Relaxed structures from a DFT study of Ni on Al's site at the threading edge (a-type) dislocation in AlN (P63mc)

They can include metastable forms and reference structures, such as a clean host or a free molecule. Learned potentials proposed many of the starting structures, and made any amorphous part.

The defect in the perfect supercell (Al335N336Ni, charge -2, net moment 1 μB), relaxed in r2SCAN:
672
Lattice="17.088 -18.8346 0 20.1949 18.8346 0 0 0 9.9566" pbc="T T T"
Ni 17.071 -17.018 0.027
N 15.527 -14.337 1.875
N 18.649 -14.337 1.875
N 21.757 -14.345 1.875
N 10.868 -11.656 1.883
N 17.088 -11.652 1.874
N 23.308 -11.655 1.883
N 13.972 -11.649 1.881
N 20.204 -11.649 1.881
N 9.318 -8.967 1.885
N 12.423 -8.963 1.884
N 15.533 -8.965 1.883
N 18.643 -8.965 1.883
N 21.753 -8.963 1.885
N 24.859 -8.966 1.887
N 7.766 -6.279 1.885
N 10.873 -6.276 1.886
N 13.98 -6.276 1.886
N 17.088 -6.276 1.886
N 20.196 -6.276 1.887
N 23.304 -6.275 1.888
N 26.41 -6.277 1.887
N 29.515 -6.28 1.887
N 6.215 -3.59 1.883
N 9.321 -3.587 1.885
N 12.428 -3.587 1.887
N 15.535 -3.587 1.888
N 18.641 -3.587 1.889
N 21.748 -3.587 1.889
N 24.855 -3.587 1.888
N 27.961 -3.588 1.886
N 31.067 -3.591 1.883
N 1.56 -0.91 1.874
N 4.665 -0.9 1.874
N 7.77 -0.897 1.883
N 10.876 -0.897 1.887
N 13.982 -0.897 1.889
N 17.088 -0.897 1.889
N 20.194 -0.897 1.889
N 23.3 -0.897 1.889
N 26.406 -0.897 1.887
N 29.512 -0.898 1.883
N 32.617 -0.9 1.874
N 35.722 -0.91 1.874
N 3.121 1.795 1.875
N 6.227 1.797 1.881
N 9.327 1.795 1.885
N 12.431 1.794 1.888
N 15.536 1.793 1.889
N 18.641 1.792 1.89
N 21.747 1.793 1.889
N 24.851 1.793 1.888
N 27.955 1.794 1.885
N 31.056 1.797 1.881
N 34.161 1.794 1.875
N 7.774 4.488 1.883
N 10.878 4.485 1.887
N 13.983 4.483 1.889
N 17.088 4.482 1.889
N 20.194 4.482 1.889
N 23.299 4.483 1.889
N 26.404 4.484 1.887
N 29.509 4.487 1.883
N 32.614 4.489 1.875
N 9.325 7.177 1.886
N 12.43 7.174 1.888
N 15.535 7.172 1.889
N 18.641 7.171 1.889
N 21.747 7.172 1.888
N 24.853 7.173 1.887
N 27.958 7.176 1.885
N 10.876 9.866 1.887
N 13.981 9.863 1.888
N 17.087 9.861 1.887
N 20.194 9.86 1.886
N 23.301 9.861 1.886
N 26.407 9.864 1.886
N 15.532 12.55 1.885
N 18.64 12.548 1.883
N 21.748 12.548 1.883
N 24.856 12.55 1.884
N 17.084 15.234 1.881
N 20.194 15.237 1.875
N 23.305 15.234 1.881
N 17.088 -17.041 2.063
Al 17.088 -15.263 2.447
Al 1.54 0.905 2.447
Al 35.743 0.905 2.447
Al 13.992 -15.253 2.453
Al 20.184 -15.253 2.453
Al 12.43 -12.56 2.467
Al 15.534 -12.562 2.458
Al 18.641 -12.562 2.458
Al 21.745 -12.56 2.468
Al 10.874 -9.867 2.473
Al 13.98 -9.869 2.472
Al 17.087 -9.874 2.469
Al 20.195 -9.869 2.472
Al 23.301 -9.867 2.474
Al 26.409 -9.866 2.476
Al 9.319 -7.175 2.475
Al 12.426 -7.176 2.475
Al 15.534 -7.18 2.474
Al 18.641 -7.18 2.474
Al 21.749 -7.176 2.476
Al 24.856 -7.175 2.476
Al 27.964 -7.174 2.476
Al 4.657 -4.483 2.472
Al 7.763 -4.482 2.474
Al 10.871 -4.484 2.476
Al 13.979 -4.487 2.476
Al 17.087 -4.488 2.477
Al 20.195 -4.487 2.477
Al 23.303 -4.485 2.477
Al 26.412 -4.483 2.477
Al 29.52 -4.482 2.474
Al 3.101 -1.79 2.458
Al 6.205 -1.789 2.468
Al 9.315 -1.792 2.474
Al 12.425 -1.794 2.477
Al 15.533 -1.796 2.478
Al 18.641 -1.796 2.478
Al 21.749 -1.795 2.478
Al 24.858 -1.793 2.477
Al 27.967 -1.792 2.474
Al 31.077 -1.789 2.469
Al 34.182 -1.79 2.458
Al 4.653 0.9 2.458
Al 7.764 0.899 2.472
Al 10.872 0.897 2.476
Al 13.98 0.896 2.478
Al 17.087 0.895 2.479
Al 20.195 0.895 2.479
Al 23.302 0.896 2.478
Al 26.41 0.897 2.476
Al 29.519 0.899 2.472
Al 32.629 0.9 2.458
Al 6.208 3.587 2.468
Al 9.318 3.587 2.474
Al 12.426 3.587 2.477
Al 15.534 3.586 2.479
Al 18.641 3.586 2.479
Al 21.749 3.587 2.478
Al 24.856 3.587 2.477
Al 27.965 3.588 2.474
Al 31.075 3.587 2.467
Al 7.765 6.277 2.473
Al 10.873 6.278 2.476
Al 13.981 6.278 2.478
Al 17.088 6.278 2.478
Al 20.195 6.278 2.478
Al 23.302 6.278 2.477
Al 26.41 6.278 2.476
Al 29.517 6.277 2.473
Al 12.428 8.969 2.477
Al 15.535 8.969 2.477
Al 18.642 8.969 2.477
Al 21.748 8.969 2.476
Al 24.855 8.969 2.476
Al 27.962 8.968 2.475
Al 13.982 11.66 2.476
Al 17.089 11.661 2.474
Al 20.195 11.661 2.473
Al 23.3 11.661 2.474
Al 26.407 11.66 2.475
Al 15.538 14.351 2.472
Al 18.644 14.355 2.468
Al 21.746 14.355 2.468
Al 20.195 17.054 2.453
N 13.973 -15.242 4.352
N 17.088 -15.217 4.368
N 20.203 -15.242 4.352
N 12.423 -12.552 4.367
N 21.753 -12.551 4.368
N 15.53 -12.541 4.359
N 18.646 -12.541 4.359
N 10.871 -9.863 4.373
N 13.977 -9.859 4.372
N 17.088 -9.861 4.37
N 20.198 -9.858 4.372
N 23.305 -9.862 4.374
N 26.411 -9.864 4.376
N 9.319 -7.174 4.375
N 12.426 -7.171 4.375
N 15.534 -7.172 4.374
N 18.642 -7.172 4.375
N 21.75 -7.171 4.376
N 24.857 -7.173 4.376
N 27.963 -7.175 4.376
N 4.663 -4.49 4.371
N 7.768 -4.485 4.374
N 10.874 -4.483 4.376
N 13.981 -4.483 4.377
N 17.088 -4.483 4.377
N 20.195 -4.483 4.377
N 23.302 -4.483 4.377
N 26.409 -4.484 4.377
N 29.514 -4.486 4.375
N 3.116 -1.804 4.359
N 6.217 -1.795 4.37
N 9.322 -1.794 4.374
N 12.429 -1.794 4.377
N 15.535 -1.794 4.378
N 18.641 -1.794 4.378
N 21.748 -1.794 4.378
N 24.854 -1.794 4.377
N 27.96 -1.794 4.375
N 31.065 -1.796 4.37
N 34.166 -1.805 4.359
N 1.579 0.882 4.368
N 4.674 0.894 4.359
N 7.774 0.897 4.372
N 10.878 0.897 4.376
N 13.983 0.896 4.378
N 17.088 0.896 4.379
N 20.194 0.896 4.379
N 23.3 0.896 4.378
N 26.405 0.896 4.376
N 29.508 0.896 4.372
N 32.608 0.893 4.359
N 35.704 0.882 4.368
N 6.22 3.59 4.368
N 9.325 3.588 4.374
N 12.43 3.587 4.377
N 15.535 3.586 4.378
N 18.641 3.586 4.379
N 21.747 3.586 4.378
N 24.852 3.587 4.377
N 27.958 3.588 4.374
N 31.062 3.589 4.368
N 7.772 6.281 4.373
N 10.877 6.278 4.376
N 13.982 6.277 4.378
N 17.088 6.276 4.378
N 20.194 6.275 4.378
N 23.3 6.276 4.377
N 26.406 6.278 4.375
N 29.512 6.28 4.373
N 12.428 8.967 4.377
N 15.534 8.966 4.377
N 18.641 8.965 4.376
N 21.748 8.965 4.376
N 24.854 8.966 4.376
N 27.96 8.969 4.375
N 13.98 11.656 4.376
N 17.087 11.654 4.374
N 20.194 11.654 4.373
N 23.302 11.655 4.373
N 26.409 11.657 4.375
N 15.53 14.343 4.372
N 18.64 14.343 4.368
N 21.749 14.343 4.368
N 20.195 17.031 4.352
Al 17.088 -17.04 4.904
Al 15.536 -14.35 4.944
Al 18.64 -14.35 4.944
Al 1.553 -0.895 4.945
Al 35.729 -0.895 4.945
Al 3.105 1.793 4.946
Al 34.178 1.793 4.945
Al 21.741 -14.354 4.954
Al 10.877 -11.662 4.961
Al 13.984 -11.663 4.958
Al 17.088 -11.669 4.957
Al 20.191 -11.663 4.958
Al 23.299 -11.662 4.961
Al 9.321 -8.969 4.964
Al 12.428 -8.971 4.963
Al 15.535 -8.975 4.962
Al 18.64 -8.975 4.962
Al 21.747 -8.971 4.963
Al 24.855 -8.97 4.965
Al 7.765 -6.276 4.964
Al 10.872 -6.278 4.964
Al 13.98 -6.281 4.965
Al 17.087 -6.282 4.965
Al 20.194 -6.282 4.965
Al 23.302 -6.279 4.966
Al 26.41 -6.278 4.966
Al 29.518 -6.276 4.965
Al 6.209 -3.584 4.961
Al 9.317 -3.586 4.964
Al 12.425 -3.589 4.965
Al 15.533 -3.59 4.966
Al 18.641 -3.59 4.967
Al 21.749 -3.589 4.967
Al 24.857 -3.588 4.966
Al 27.966 -3.586 4.965
Al 31.074 -3.584 4.962
Al 4.651 -0.892 4.957
Al 7.761 -0.895 4.962
Al 10.87 -0.897 4.965
Al 13.979 -0.899 4.967
Al 17.087 -0.899 4.968
Al 20.195 -0.899 4.968
Al 23.303 -0.898 4.967
Al 26.412 -0.896 4.965
Al 29.522 -0.895 4.962
Al 32.631 -0.892 4.957
Al 6.208 1.793 4.958
Al 9.317 1.793 4.964
Al 12.426 1.793 4.966
Al 15.534 1.792 4.968
Al 18.641 1.792 4.968
Al 21.749 1.793 4.968
Al 24.857 1.793 4.966
Al 27.965 1.794 4.964
Al 31.075 1.793 4.958
Al 7.763 4.483 4.962
Al 10.872 4.483 4.965
Al 13.98 4.484 4.967
Al 17.088 4.484 4.968
Al 20.195 4.484 4.968
Al 23.303 4.484 4.967
Al 26.411 4.484 4.965
Al 29.52 4.483 4.961
Al 32.63 4.481 4.954
Al 9.319 7.174 4.965
Al 12.427 7.175 4.966
Al 15.534 7.175 4.967
Al 18.641 7.175 4.967
Al 21.749 7.175 4.966
Al 24.856 7.175 4.965
Al 27.964 7.174 4.964
Al 10.874 9.866 4.966
Al 13.981 9.866 4.966
Al 17.088 9.867 4.965
Al 20.195 9.868 4.965
Al 23.302 9.867 4.965
Al 26.409 9.866 4.964
Al 15.536 12.558 4.963
Al 18.642 12.56 4.961
Al 21.748 12.56 4.961
Al 24.854 12.559 4.963
Al 17.09 15.252 4.958
Al 20.195 15.255 4.954
Al 23.299 15.252 4.958
N 17.088 -17.04 6.819
N 15.516 -14.341 6.829
N 18.66 -14.34 6.829
N 1.551 -0.916 6.83
N 35.731 -0.918 6.829
N 3.122 1.805 6.83
N 34.16 1.805 6.83
N 21.759 -14.343 6.852
N 10.869 -11.655 6.86
N 13.976 -11.654 6.856
N 17.088 -11.66 6.858
N 20.2 -11.653 6.856
N 23.308 -11.655 6.861
N 9.318 -8.967 6.863
N 12.424 -8.965 6.862
N 15.534 -8.967 6.861
N 18.642 -8.967 6.862
N 21.752 -8.964 6.863
N 24.858 -8.966 6.865
N 7.766 -6.278 6.864
N 10.873 -6.276 6.864
N 13.981 -6.277 6.864
N 17.088 -6.277 6.865
N 20.195 -6.277 6.865
N 23.303 -6.276 6.866
N 26.41 -6.277 6.866
N 29.516 -6.279 6.865
N 6.214 -3.588 6.861
N 9.321 -3.587 6.864
N 12.428 -3.587 6.865
N 15.535 -3.587 6.866
N 18.641 -3.587 6.867
N 21.748 -3.587 6.867
N 24.855 -3.587 6.866
N 27.962 -3.588 6.864
N 31.068 -3.589 6.862
N 4.659 -0.896 6.857
N 7.768 -0.897 6.861
N 10.875 -0.897 6.865
N 13.982 -0.897 6.867
N 17.088 -0.898 6.868
N 20.194 -0.897 6.868
N 23.301 -0.897 6.867
N 26.407 -0.897 6.865
N 29.514 -0.897 6.862
N 32.623 -0.897 6.858
N 6.22 1.795 6.856
N 9.326 1.794 6.863
N 12.43 1.793 6.866
N 15.536 1.793 6.868
N 18.641 1.792 6.868
N 21.747 1.793 6.868
N 24.852 1.793 6.866
N 27.957 1.794 6.863
N 31.062 1.795 6.856
N 7.774 4.487 6.861
N 10.878 4.485 6.865
N 13.983 4.483 6.867
N 17.088 4.482 6.868
N 20.194 4.482 6.868
N 23.299 4.483 6.867
N 26.405 4.484 6.865
N 29.509 4.486 6.86
N 32.611 4.491 6.851
N 9.325 7.177 6.864
N 12.429 7.174 6.866
N 15.535 7.173 6.867
N 18.641 7.172 6.867
N 21.747 7.172 6.866
N 24.853 7.173 6.865
N 27.958 7.176 6.863
N 10.876 9.866 6.866
N 13.981 9.863 6.865
N 17.087 9.861 6.865
N 20.194 9.86 6.864
N 23.301 9.862 6.864
N 26.407 9.864 6.864
N 18.64 12.549 6.861
N 21.749 12.549 6.86
N 15.533 12.551 6.863
N 24.856 12.552 6.862
N 17.085 15.24 6.856
N 20.194 15.234 6.852
N 23.303 15.24 6.856
Al 13.988 -15.251 7.439
Al 20.188 -15.25 7.44
Al 17.088 -15.248 7.445
Al 12.431 -12.56 7.447
Al 21.745 -12.56 7.447
Al 1.549 0.899 7.449
Al 35.732 0.898 7.447
Al 6.208 3.587 7.447
Al 31.074 3.587 7.447
Al 18.643 14.355 7.447
Al 21.747 14.355 7.447
Al 20.195 17.048 7.44
Al 15.534 -12.573 7.456
Al 18.641 -12.573 7.455
Al 10.874 -9.867 7.452
Al 13.981 -9.872 7.451
Al 17.087 -9.878 7.451
Al 20.194 -9.872 7.451
Al 23.301 -9.867 7.452
Al 26.409 -9.866 7.454
Al 9.318 -7.174 7.453
Al 12.426 -7.177 7.453
Al 15.534 -7.181 7.453
Al 18.64 -7.181 7.454
Al 21.749 -7.177 7.454
Al 24.856 -7.175 7.455
Al 27.964 -7.174 7.455
Al 4.655 -4.481 7.451
Al 7.762 -4.481 7.452
Al 10.87 -4.484 7.454
Al 13.979 -4.487 7.455
Al 17.087 -4.488 7.455
Al 20.195 -4.487 7.456
Al 23.303 -4.485 7.456
Al 26.412 -4.483 7.455
Al 29.521 -4.481 7.453
Al 3.091 -1.785 7.455
Al 6.202 -1.788 7.451
Al 9.314 -1.792 7.453
Al 12.424 -1.795 7.455
Al 15.533 -1.796 7.456
Al 18.641 -1.796 7.457
Al 21.749 -1.795 7.457
Al 24.858 -1.793 7.456
Al 27.968 -1.791 7.454
Al 31.08 -1.787 7.451
Al 34.191 -1.785 7.455
Al 4.644 0.906 7.456
Al 7.76 0.899 7.451
Al 10.871 0.897 7.454
Al 13.98 0.896 7.456
Al 17.087 0.895 7.457
Al 20.195 0.895 7.457
Al 23.303 0.896 7.456
Al 26.412 0.897 7.454
Al 29.522 0.899 7.451
Al 32.638 0.905 7.456
Al 9.318 3.587 7.453
Al 12.426 3.587 7.455
Al 15.534 3.586 7.457
Al 18.641 3.586 7.457
Al 21.749 3.587 7.457
Al 24.856 3.587 7.455
Al 27.965 3.587 7.452
Al 7.765 6.277 7.451
Al 10.873 6.278 7.454
Al 13.98 6.278 7.456
Al 17.088 6.278 7.456
Al 20.195 6.278 7.456
Al 23.302 6.278 7.455
Al 26.41 6.278 7.454
Al 29.518 6.277 7.451
Al 12.428 8.969 7.455
Al 15.535 8.969 7.455
Al 18.642 8.97 7.455
Al 21.748 8.97 7.454
Al 24.855 8.969 7.454
Al 27.962 8.969 7.453
Al 13.983 11.661 7.454
Al 17.089 11.661 7.452
Al 20.195 11.662 7.451
Al 23.301 11.661 7.452
Al 26.407 11.661 7.453
Al 15.54 14.354 7.451
N 13.962 -15.236 9.333
N 20.214 -15.236 9.334
N 17.09 -15.068 9.267
N 12.415 -12.548 9.346
N 15.511 -12.531 9.349
N 18.665 -12.529 9.349
N 21.761 -12.547 9.347
N 13.973 -9.853 9.35
N 17.088 -9.861 9.349
N 4.665 -4.497 9.349
N 3.117 -1.826 9.348
N 6.216 -1.795 9.349
N 31.066 -1.796 9.349
N 34.165 -1.828 9.348
N 1.698 0.812 9.272
N 35.58 0.806 9.268
N 4.692 0.905 9.349
N 7.781 0.898 9.35
N 32.59 0.904 9.349
N 6.227 3.594 9.347
N 31.056 3.593 9.346
N 15.528 14.336 9.35
N 18.64 14.335 9.346
N 21.749 14.335 9.346
N 20.195 17.018 9.334
N 10.869 -9.861 9.351
N 20.204 -9.852 9.35
N 23.307 -9.86 9.352
N 26.412 -9.864 9.354
N 9.319 -7.173 9.353
N 12.424 -7.169 9.353
N 15.534 -7.172 9.353
N 18.642 -7.172 9.353
N 21.752 -7.169 9.354
N 24.857 -7.172 9.355
N 27.963 -7.175 9.355
N 7.767 -4.485 9.352
N 10.873 -4.482 9.354
N 13.981 -4.483 9.355
N 17.088 -4.483 9.355
N 20.195 -4.483 9.356
N 23.303 -4.482 9.355
N 26.409 -4.484 9.355
N 29.514 -4.486 9.353
N 9.322 -1.793 9.353
N 12.429 -1.794 9.355
N 15.535 -1.794 9.356
N 18.641 -1.794 9.357
N 21.748 -1.794 9.357
N 24.854 -1.793 9.355
N 27.96 -1.794 9.353
N 10.88 0.897 9.354
N 13.984 0.896 9.356
N 17.088 0.896 9.357
N 20.194 0.896 9.357
N 23.299 0.896 9.356
N 26.402 0.897 9.354
N 29.501 0.898 9.35
N 9.328 3.589 9.352
N 12.431 3.587 9.355
N 15.536 3.586 9.357
N 18.641 3.585 9.357
N 21.747 3.586 9.357
N 24.851 3.587 9.355
N 27.955 3.589 9.352
N 7.775 6.282 9.351
N 10.878 6.279 9.354
N 13.982 6.276 9.356
N 17.088 6.275 9.356
N 20.194 6.275 9.356
N 23.3 6.276 9.355
N 26.405 6.278 9.354
N 29.508 6.281 9.351
N 12.428 8.967 9.355
N 15.534 8.965 9.355
N 18.641 8.963 9.354
N 21.748 8.964 9.354
N 24.854 8.966 9.354
N 27.96 8.969 9.353
N 20.194 11.65 9.351
N 13.979 11.654 9.354
N 17.086 11.651 9.352
N 23.302 11.652 9.352
N 26.41 11.655 9.352
Al 15.552 -14.378 9.923
Al 18.626 -14.374 9.923
Al 21.743 -14.353 9.931
Al 10.874 -11.66 9.939
Al 13.977 -11.659 9.936
Al 17.088 -11.681 9.927
Al 20.199 -11.658 9.937
Al 23.302 -11.66 9.94
Al 9.319 -8.968 9.942
Al 12.425 -8.968 9.941
Al 15.534 -8.977 9.938
Al 18.64 -8.977 9.939
Al 21.75 -8.968 9.942
Al 24.856 -8.969 9.943
Al 7.764 -6.276 9.942
Al 10.871 -6.277 9.942
Al 13.98 -6.281 9.942
Al 17.087 -6.283 9.943
Al 20.194 -6.282 9.943
Al 23.303 -6.278 9.944
Al 26.411 -6.277 9.944
Al 29.518 -6.276 9.943
Al 6.207 -3.583 9.938
Al 9.316 -3.586 9.942
Al 12.425 -3.588 9.944
Al 15.533 -3.59 9.944
Al 18.641 -3.591 9.945
Al 21.749 -3.589 9.945
Al 24.858 -3.587 9.944
Al 27.966 -3.585 9.943
Al 31.076 -3.583 9.939
Al 1.54 -0.869 9.922
Al 4.641 -0.886 9.927
Al 7.759 -0.894 9.938
Al 10.87 -0.897 9.943
Al 13.979 -0.899 9.945
Al 17.087 -0.899 9.946
Al 20.195 -0.899 9.946
Al 23.303 -0.898 9.945
Al 26.412 -0.896 9.943
Al 29.523 -0.894 9.939
Al 32.641 -0.886 9.927
Al 35.742 -0.872 9.923
Al 3.073 1.791 9.923
Al 6.215 1.797 9.937
Al 9.321 1.794 9.942
Al 12.427 1.793 9.945
Al 15.534 1.792 9.946
Al 18.641 1.792 9.946
Al 21.748 1.793 9.946
Al 24.855 1.793 9.945
Al 27.962 1.794 9.942
Al 31.068 1.797 9.937
Al 34.211 1.792 9.923
Al 7.766 4.485 9.94
Al 10.873 4.484 9.944
Al 13.981 4.484 9.945
Al 17.088 4.483 9.946
Al 20.195 4.484 9.946
Al 23.302 4.484 9.945
Al 26.409 4.484 9.943
Al 29.517 4.485 9.939
Al 32.628 4.482 9.93
Al 9.321 7.175 9.943
Al 12.427 7.175 9.945
Al 15.534 7.174 9.945
Al 18.641 7.174 9.945
Al 21.748 7.175 9.945
Al 24.855 7.175 9.944
Al 27.962 7.175 9.942
Al 10.875 9.867 9.944
Al 13.981 9.865 9.944
Al 17.088 9.865 9.944
Al 20.195 9.865 9.943
Al 23.301 9.866 9.943
Al 26.408 9.865 9.943
Al 15.535 12.555 9.942
Al 18.643 12.556 9.94
Al 21.747 12.556 9.939
Al 24.855 12.555 9.941
Al 17.089 15.243 9.937
Al 23.3 15.244 9.937
Al 20.195 15.252 9.931
